{"formula": "PdCuBr6", "sg": "#12", "xc": "LDA", "DOS within ~0.2 eV of EF [states/eV per atom]": 0.568, "largest atomic spin magnetic moment [μ_B]": 0.000}
{"formula": "NbWMo4", "sg": "#35", "case": "(100) surface plane, slab thickness = 6.3 Å", "xc": "r²SCAN", "DOS within ~0.2 eV of EF [states/eV per atom]": 0.925}
{"formula": "InGaSe3", "sg": "#36", "xc": "r2SCAN+D3(BJ)", "mh* (harmonic average over directions) [m_0]": 0.632}
{"formula": "Sc2CdSnO6", "sg": "#146", "case": "point defect V_Cd^{0}, 40-atom supercell", "xc": "GGA-PBEsol", "net spin magnetic moment per cell [μ_B]": 2, "largest atomic spin magnetic moment [μ_B]": 0.265}
{"formula": "CsK2Cl3", "sg": "#71", "case": "(010) surface plane, slab thickness = 13.1 Å", "xc": "HSE06", "calculated energy band gap [eV]": 5.99}
{"formula": "ZrVSe4", "sg": "#4", "case": "(100) surface plane, slab thickness = 11.1 Å", "xc": "HSE06", "remark": "doubtful: the cells may differ in a second way, such as a distortion that only some of them made, so their differences needn't come from the stated change", "DOS within ~0.2 eV of EF [states/eV per atom]": 0.206, "degree of spin polarisation around EF [%]": 32.39, "largest atomic spin magnetic moment [μ_B]": 1.597}
{"formula": "Fe8Co2Si", "sg": "#12", "case": "(100) surface plane, slab thickness = 20.6 Å", "xc": "HSE06", "work function φ [eV]": 4.15}
{"formula": "beta-NiMn", "xc": "GGA-PBEsol", "net spin magnetic moment per cell [μ_B]": 68.85, "largest atomic spin magnetic moment [μ_B]": 3.425}
{"formula": "Cu6InSn", "sg": "#187", "case": "(11-20) surface plane, slab thickness = 10.9 Å", "xc": "r²SCAN", "surface energy σ [J m-2]": 1.14}
{"formula": "Ag4Zn5Al", "sg": "#123", "case": "(101) surface plane, slab thickness = 11.0 Å", "xc": "GGA-PBEsol", "surface energy σ [J m-2]": 1.02}
{"formula": "Mo2VSe5Te", "case": "point defect W_Mo (next to 4 Se and 2 Te) in a sheet, 1 out of 6", "xc": "r²SCAN", "lattice parameter a [angstrom]": 3.362, "cell parameter along the b axis [angstrom]": 17.53, "geometric thickness (center to center of the outermost atoms) [angstrom]": 3.537, "mean dopant–neighbour distance over the 6 closest atoms [angstrom]": 2.591, "change in the in-plane area per atom [%]": 0.025}
{"formula": "Nb2W5", "sg": "#166", "case": "(10-11) surface plane, slab thickness = 7.6 Å", "xc": "HSE06", "calculated energy band gap [eV]": 0.00}
{"formula": "SrRh4Ga6", "sg": "#187", "xc": "OFR2", "DOS within ~0.4 eV of EF [states/eV per atom]": 0.423}
{"formula": "Hg7ZnSe3Te5", "sg": "#8", "case": "point defect V_Hg^{0} (site 2 of 7), 48-atom supercell, referenced to the pure elements", "xc": "HSE06", "formation energy E_f [eV]": 2.45}
{"formula": "In2GaAs2Sb", "sg": "#1", "case": "point defect V_As^{0} (site 3 of 4), 36-atom supercell", "xc": "HSE06", "calculated E_LUMO − E_HOMO [eV]": 0.000}
{"formula": "Al2B4N3P3", "sg": "#21", "case": "point defect V_N^{0} (next to 2 B), 48-atom supercell", "xc": "LDA", "remark": "doubtful", "net spin magnetic moment per cell [μ_B]": 0.369, "largest atomic spin magnetic moment [μ_B]": 0.089}
{"formula": "InGa2Al3Sb6", "sg": "#8", "case": "point defect Hg_Ga (site 2 of 2), 1 out of 6", "xc": "r2SCAN+rVV10", "remark": "doubtful", "ΔE_sub [eV]": 1.03}
{"formula": "full-Heusler TiNi2Sn", "case": "point defect Ta_Ti, 1 out of 8", "xc": "r2SCAN+SOC", "ΔE_sub [eV]": 0.89}
{"formula": "FrCuAs", "sg": "#12", "xc": "r²SCAN", "lattice parameter a [angstrom]": 14.31, "cell parameter along the b axis [angstrom]": 4.183, "lattice constant c [angstrom]": 6.885, "density ρ [g/cm^3]": 6.141, "average nearest-neighbor distance [angstrom]": 2.751, "β (conventional cell) [degrees]": 108.4}
{"formula": "LiH3NI", "sg": "P21", "case": "neutral H vacancy (site 1 of 3), 24-atom cell", "xc": "LDA", "net spin magnetic moment per cell [μ_B]": 1}
{"formula": "La4PdNi", "sg": "#124", "case": "(101) surface plane, slab thickness = 4.7 Å", "xc": "HSE03", "remark": "doubtful: it includes the strain energy of another functional's geometry", "surface energy σ [J m-2]": 0.70}
{"formula": "Mg3Zn3B2N6", "sg": "I4mm", "xc": "vdW-DF3-opt2", "DOS within ~0.4 eV of EF [states/eV per atom]": 0.121}
{"formula": "MnCl2Br2", "sg": "#2", "case": "point defect V_Mn^{0}, 30-atom supercell", "xc": "rVV10", "net spin magnetic moment per cell [μ_B]": 15, "largest atomic spin magnetic moment [μ_B]": 2.716}
{"formula": "ScYAsSb", "sg": "#160", "xc": "HSE06", "volume per atom [A^3/atom]": 24.8}